DFT results

- the gas-phase reaction NbCl5(AsH3) → NbCl5 + AsH3: r2SCAN-D4//PBE0-D3(BJ) (remark: not checked against measurements) ΔH_diss(298 K) of the bond 35.7 kJ mol⁻¹
- gas-phase reaction GaMe2(CH2SiMe3) → GaMe2 + CH2SiMe3: ωB97M-V//PBE0-D3(BJ) (remark: not checked against measurements) ΔH_diss(298 K) of the bond 322.8 kJ mol⁻¹, reaction free energy at 298 K and 1 bar 269 kJ mol⁻¹, reaction free energy at 500 K and 1 bar 230 kJ mol⁻¹, reaction free energy at 700 K and 1 bar 191 kJ mol⁻¹
- the gas-phase reaction Ru(CO)4(PMe3) → Ru(CO)3(PMe3) + CO: ωB97M(2)//PBE0-D3(BJ) (remark: this method missed its lab check) ΔH_diss(298 K) of the bond 152.4 kJ mol⁻¹
- gas-phase reaction SnMe2(NMe2)2 → SnMe2(NMe2) + NMe2: ωB97M-V//PBE0-D3(BJ) (remark: not checked against measurements) ΔH_diss(298 K) of the bond 252.7 kJ mol⁻¹, reaction free energy at 298 K and 1 bar 196 kJ mol⁻¹, reaction free energy at 500 K and 1 bar 156 kJ mol⁻¹, reaction free energy at 700 K and 1 bar 117 kJ mol⁻¹
- the gas-phase reaction YCp3(py) → YCp3 + pyridine, py: pyridine: r2SCAN-D4//PBE0-D3(BJ) (remark: not checked against measurements) ΔH_diss(298 K) of the bond 71.5 kJ mol⁻¹
- gas-phase reaction Pd(MeCp)2 → Pd(MeCp) + MeCp: ωB97M(2)//PBE0-D3(BJ) (remark: not checked against measurements; a ground state's spin is unsure) ΔH_diss(298 K) of the bond 257.4 kJ mol⁻¹
- gas-phase reaction Ru(C4H6)(CO)3 → Ru(CO)3 + butadiene, C4H6: butadiene: ωB97M-V//PBE0-D3(BJ) (remark: not checked against measurements) ΔH_diss(298 K) of the bond 273.9 kJ mol⁻¹, reaction free energy at 298 K and 1 bar 213 kJ mol⁻¹, reaction free energy at 500 K and 1 bar 171 kJ mol⁻¹, reaction free energy at 700 K and 1 bar 129 kJ mol⁻¹
- gas-phase reaction SiMe(NH2)3 → SiMe(NH2)2 + NH2: ωB97M(2)//PBE0-D3(BJ) (remark: not checked against measurements) ΔH_diss(298 K) of the bond 473.9 kJ mol⁻¹
- gas-phase reaction B(NHMe)3 → B(NHMe)2 + NHMe: ωB97M(2)//PBE0-D3(BJ) (remark: not checked against measurements) ΔH_diss(298 K) of the bond 496.8 kJ mol⁻¹
- gas-phase reaction MoF3Cl2 → MoF3Cl + Cl: ωB97M(2)//PBE0-D3(BJ) ΔH_diss(298 K) of the bond 244.9 kJ mol⁻¹
- gas-phase reaction Sb(SiH3)3 → Sb(SiH3)2 + SiH3: PBE0-D3(BJ) ΔH_diss(298 K) of the bond 248.6 kJ mol⁻¹, ΔS(298 K, 1 bar) for the reaction 166 J/(mol K)
- gas-phase reaction InH → In + H: r2SCAN-D4//PBE0-D3(BJ) (remark: not checked against measurements; spin-orbit coupling is treated only roughly) ΔH_diss(298 K) of the bond 236.7 kJ mol⁻¹
- gas-phase reaction GaMe2(NSi2H6) → GaMe2 + NSi2H6, NSi2H6: disilylamido: r2SCAN-D4//PBE0-D3(BJ) (remark: not checked against measurements) ΔH_diss(298 K) of the bond 394.5 kJ mol⁻¹
- gas-phase reaction AlMe2(OMe) → AlMe(OMe) + Me: PBE0-D3(BJ) (remark: not checked against measurements) ΔH_diss(298 K) of the bond 332.0 kJ mol⁻¹, ΔS(298 K, 1 bar) for the reaction 149 J/(mol K)
- gas-phase reaction MoOF4 → MoOF3 + F: ωB97M-V//PBE0-D3(BJ) ΔH_diss(298 K) of the bond 416.6 kJ mol⁻¹, reaction free energy at 298 K and 1 bar 365 kJ mol⁻¹, reaction free energy at 500 K and 1 bar 331 kJ mol⁻¹, reaction free energy at 700 K and 1 bar 297 kJ mol⁻¹
- gas-phase reaction Y(dmamp)3 → Y(dmamp)2 + dmamp, dmamp: 1-dimethylamino-2-methyl-2-propoxo: PBE0-D3(BJ) (remark: not checked against measurements; the functionals disagree widely) ΔH_diss(298 K) of the bond 500.1 kJ mol⁻¹, ΔS(298 K, 1 bar) for the reaction 229 J/(mol K)
- gas-phase reaction Si(NSi2H6)(OMe)3 → Si(OMe)3 + NSi2H6, NSi2H6: disilylamido: PBE0-D3(BJ) (remark: not checked against measurements) ΔH_diss(298 K) of the bond 494.2 kJ mol⁻¹, ΔS(298 K, 1 bar) for the reaction 205 J/(mol K)
- the gas-phase reaction WOF4(NCMe) → WOF4 + MeCN, NCMe: acetonitrile: r2SCAN-D4//PBE0-D3(BJ) (remark: this method missed its lab check) ΔH_diss(298 K) of the bond 72.4 kJ mol⁻¹
- gas-phase reaction InH3(NHMe2) → InH3 + HNMe2: PBE0-D3(BJ) (remark: this method missed its lab check) ΔH_diss(298 K) of the bond 86.9 kJ mol⁻¹, ΔS(298 K, 1 bar) for the reaction 137 J/(mol K)
- gas-phase reaction Mo(NH2)4 → Mo(NH2)3 + NH2: ωB97M-V//PBE0-D3(BJ) (remark: not checked against measurements) ΔH_diss(298 K) of the bond 296.9 kJ mol⁻¹, reaction free energy at 298 K and 1 bar 242 kJ mol⁻¹, reaction free energy at 500 K and 1 bar 204 kJ mol⁻¹, reaction free energy at 700 K and 1 bar 166 kJ mol⁻¹
- gas-phase reaction Zn(NMe2)2 → Zn(NMe2) + NMe2: PBE0-D3(BJ) (remark: not checked against measurements) ΔH_diss(298 K) of the bond 271.9 kJ mol⁻¹, ΔS(298 K, 1 bar) for the reaction 190 J/(mol K)
- the gas-phase reaction Nb(NtBu)(OMe)3 → Nb(NtBu)(OMe)2 + OMe: CCSD(T)//PBE0-D3(BJ) (remark: not checked against measurements) ΔH_diss(298 K) of the bond 445.5 kJ mol⁻¹
- gas-phase reaction InMe2(NHMe) → InMe2 + NHMe: PBE0-D3(BJ) (remark: not checked against measurements) ΔH_diss(298 K) of the bond 273.6 kJ mol⁻¹, ΔS(298 K, 1 bar) for the reaction 172 J/(mol K)
- gas-phase reaction Bi(SiH3)3 → Bi(SiH3)2 + SiH3: ωB97M-V//PBE0-D3(BJ) in PySCF (remark: not checked against measurements) ΔH_diss(298 K) of the bond 222.5 kJ mol⁻¹
- the gas-phase reaction Ni(Me-amd)2 → Ni(Me-amd) + Me-amd, Me-amd: N,N'-dimethylacetamidinato: PBE0-D3(BJ) (remark: not checked against measurements) ΔH_diss(298 K) of the bond 343.9 kJ mol⁻¹, ΔS(298 K, 1 bar) for the reaction 208 J/(mol K)
- gas-phase reaction SbCl2(NEtMe) → SbCl2 + NEtMe: r2SCAN-D4//PBE0-D3(BJ) (remark: not checked against measurements) ΔH_diss(298 K) of the bond 212.2 kJ mol⁻¹
- gas-phase reaction NbBr4 → NbBr3 + Br: r2SCAN-D4//PBE0-D3(BJ) (remark: not checked against measurements) ΔH_diss(298 K) of the bond 352.1 kJ mol⁻¹
- gas-phase reaction HfCl4(NH3) → HfCl4 + NH3: ωB97M(2)//PBE0-D3(BJ) (remark: not checked against measurements) ΔH_diss(298 K) of the bond 96.5 kJ mol⁻¹
- the gas-phase reaction AuMe3(C2H4) → AuMe3 + C2H4: r2SCAN-D4//PBE0-D3(BJ) (remark: this method missed its lab check) ΔH_diss(298 K) of the bond 81.6 kJ mol⁻¹
- gas-phase reaction CaBr2 → CaBr + Br: r2SCAN-D4//PBE0-D3(BJ) (remark: not checked against measurements) ΔH_diss(298 K) of the bond 431.4 kJ mol⁻¹
- the gas-phase reaction Hf(tBu)4 → Hf(tBu)3 + tBu: PBE0-D3(BJ) (remark: not checked against measurements; the functionals disagree widely) ΔH_diss(298 K) of the bond 277.2 kJ mol⁻¹, ΔS(298 K, 1 bar) for the reaction 245 J/(mol K)
- the gas-phase reaction RuCpEt(CO)2 → RuEt(CO)2 + Cp: ωB97M(2)//PBE0-D3(BJ) (remark: not checked against measurements; far from the other functionals) ΔH_diss(298 K) of the bond 415.8 kJ mol⁻¹